Calculated properties

Ba2ZrPdO6 (space group No. 225) by DFT-PBEsol → theoretical E_gap 1.18 eV